Simulation summary

PBEsol on HSE06 geometries gives interstitial H (charge +1; 0.1 Å into the amorphous Al2O3 from the interface; nearest its centre are H at 0.0 Å, O at 1.0 Å and O at 1.5 Å) in a stack of amorphous Al2O3 on amorphous SiO2 (remark: atoms' shifts narrowly missed their lab check; one small model of the interface; includes a wider rearrangement of the stack) an initial-state contribution to the defect-induced O 1s binding-energy shift of an atom 3.3 Å from the defect's center of 0.31 eV, an initial-state contribution to the defect-induced O 1s binding-energy shift ΔEB of an individual atom 3.5 Å from the defect center (algebraically lower of 2 distinct shifts at that distance) of 0.14 eV, an initial-state contribution to the defect-induced O 1s binding-energy shift ΔEB of an individual atom 3.5 Å from the defect center (algebraically higher of 2 distinct shifts at that distance) of 0.47 eV and an initial-state contribution to the defect-induced Si 2p binding-energy shift of an atom 3.5 Å from the defect's center of 0.03 eV. PBEsol on HSE06 geometries gives a Si dangling bond (backed by three O) with added OH (charge 0; 5.4 Å into the amorphous SiO2 from the interface; nearest its centre are O at 0.4 Å, H at 1.0 Å and Si at 1.3 Å) in a stack of crystalline Si(001) with a nitrided SiO₂ overlayer (remark: atoms' shifts narrowly missed their lab check; one small model of the interface) an initial-state contribution to the defect-induced O 1s binding-energy shift of an atom 3.1 Å from the defect's center of -0.08 eV, an initial-state contribution to the defect-induced O 1s binding-energy shift of an atom 3.2 Å from the defect's center of -0.02 eV, an initial-state contribution to the defect-induced Si 2p binding-energy shift of an atom 3.2 Å from the defect's center of -0.01 eV, a defect-induced O 1s core-level binding energy shift (initial-state approximation, mean of 2 atoms at 3.3 Å from the defect centre) of 0.11 eV, an initial-state contribution to the defect-induced Si 2p binding-energy shift of an atom 3.3 Å from the defect's center of 0.21 eV and an initial-state contribution to the defect-induced Si 2p binding-energy shift ΔEB of an individual atom 3.4 Å from the defect center (algebraically lower of 2 distinct shifts at that distance) of -0.09 eV. PBEsol on HSE06 geometries gives an O vacancy with added 2 Cl (charge +2; 1.2 Å into the amorphous InGaZnO4 from the interface; nearest its centre are Cl at 1.0 Å, Cl at 2.0 Å and O at 2.0 Å) in a stack of amorphous Al₂O₃/amorphous InGaZnO₄ heterostructure (remark: atoms' shifts narrowly missed their lab check; one small model of the interface; includes a wider rearrangement of the stack) an initial-state contribution to the defect-induced O 1s binding-energy shift of an atom 3.2 Å from the defect's center of 0.16 eV, an initial-state contribution to the defect-induced O 1s binding-energy shift of an atom 3.3 Å from the defect's center of 0.46 eV, an initial-state contribution to the defect-induced Zn 2p binding-energy shift of an atom 3.4 Å from the defect's center of 0.40 eV, an initial-state contribution to the defect-induced Al 2p binding-energy shift of an atom 3.5 Å from the defect's center of 0.26 eV, an initial-state contribution to the defect-induced O 1s binding-energy shift of an atom 3.6 Å from the defect's center of -0.19 eV and an initial-state contribution to the defect-induced O 1s binding-energy shift of an atom 3.7 Å from the defect's center of 0.19 eV. PBEsol on HSE06 geometries gives an O vacancy (charge 0; 1.8 Å into the amorphous ZrO2 from the interface; nearest its centre are Zr at 2.1 Å, Zr at 2.2 Å and O at 2.3 Å) in a stack of amorphous ZrO2 on amorphous Al2O3 (remark: atoms' shifts narrowly missed their lab check; one small model of the interface) an initial-state contribution to the defect-induced O 1s binding-energy shift ΔEB of an individual atom 2.5 Å from the defect center (algebraically higher of 2 distinct shifts at that distance) of 0.35 eV, an initial-state contribution to the defect-induced Zr 3d binding-energy shift of an atom 2.7 Å from the defect's center of -0.30 eV, an initial-state contribution to the defect-induced O 1s binding-energy shift of an atom 2.7 Å from the defect's center of 0.01 eV, an initial-state contribution to the defect-induced O 1s binding-energy shift ΔEB of an individual atom 3.0 Å from the defect center (algebraically lower of 2 distinct shifts at that distance) of 0.01 eV, a defect-induced O 1s BE shift without final-state effects (mean of 2 atoms 3.0 Å from the defect center, higher signed value of the 2 site types there) of 0.10 eV and an initial-state contribution to the defect-induced O 1s binding-energy shift of an atom 3.1 Å from the defect's center of 0.02 eV. PBEsol on HSE06 geometries predicts that an O vacancy with added 2 H (charge +2; 0.4 Å into the amorphous In3GaZn2O8 from the interface; nearest its centre are H at 1.3 Å, O at 1.8 Å and Ga at 1.9 Å) in a stack of amorphous HfO₂/amorphous In₃GaZn₂O₈ heterostructure (remark: atoms' shifts narrowly missed their lab check; one small model of the interface) has an initial-state contribution to the defect-induced O 1s binding-energy shift of an atom 3.7 Å from the defect's center of 0.39 eV, an initial-state contribution to the defect-induced O 1s binding-energy shift ΔEB of an individual atom 3.9 Å from the defect center (algebraically lower of 2 distinct shifts at that distance) of 0.39 eV, an initial-state contribution to the defect-induced O 1s binding-energy shift ΔEB of an individual atom 3.9 Å from the defect center (algebraically higher of 2 distinct shifts at that distance) of 0.45 eV, an initial-state contribution to the defect-induced Hf 4f binding-energy shift of an atom 3.9 Å from the defect's center of 0.58 eV, an initial-state contribution to the defect-induced Zn 2p binding-energy shift of an atom 4.6 Å from the defect's center of 0.59 eV and an initial-state contribution to the defect-induced Hf 4f binding-energy shift of an atom 4.7 Å from the defect's center of 0.36 eV. PBEsol on HSE06 geometries gives a Si dangling bond (backed by two Ge and one O) with added S (charge 0; spin moment 1 μB; 0.8 Å into the amorphous SiO2 from the Si0.75Ge0.25/SiO2 interface at the channel's lower face; nearest its centre are Si at 1.0 Å, S at 1.0 Å and O at 2.3 Å) in a stack of HfO₂ with an interfacial layer of SiO₂ on Si₀.₇₅Ge₀.₂₅(001) strained to match silicon (remark: atoms' shifts narrowly missed their lab check; one small model of the interface; the alloy is an ordered stand-in) an initial-state contribution to the defect-induced O 1s binding-energy shift of an atom 3.8 Å from the defect's center of -0.28 eV, an initial-state contribution to the defect-induced Si 2p binding-energy shift of an atom 3.8 Å from the defect's center of -0.16 eV, an initial-state contribution to the defect-induced Si 2p binding-energy shift of an atom 4.0 Å from the defect's center of -0.03 eV, an initial-state contribution to the defect-induced O 1s binding-energy shift of an atom 4.0 Å from the defect's center of -0.12 eV, an initial-state contribution to the defect-induced Si 2p binding-energy shift of an atom 4.1 Å from the defect's center of -0.23 eV and an initial-state contribution to the defect-induced O 1s binding-energy shift of an atom 4.2 Å from the defect's center of -0.24 eV. PBEsol on HSE06 geometries predicts that an O vacancy (charge +2; 3.2 Å into the amorphous HfO2 from the interface; nearest its centre are Hf at 2.3 Å, Hf at 2.4 Å and O at 2.5 Å) in a stack of Si(001)–HfO₂ interface (remark: atoms' shifts narrowly missed their lab check; one small model of the interface) has an initial-state contribution to the defect-induced O 1s binding-energy shift ΔEB of an individual atom 3.2 Å from the defect center (algebraically higher of 2 distinct shifts at that distance) of 0.55 eV, an initial-state contribution to the defect-induced Hf 4f binding-energy shift ΔEB of an individual atom 3.6 Å from the defect center (algebraically lower of 2 distinct shifts at that distance) of 0.53 eV, an initial-state contribution to the defect-induced Hf 4f binding-energy shift ΔEB of an individual atom 3.6 Å from the defect center (algebraically higher of 2 distinct shifts at that distance) of 0.66 eV, an initial-state contribution to the defect-induced O 1s binding-energy shift of an atom 3.7 Å from the defect's center of 0.55 eV and an initial-state contribution to the defect-induced O 1s binding-energy shift of an atom 4.0 Å from the defect's center of 0.19 eV.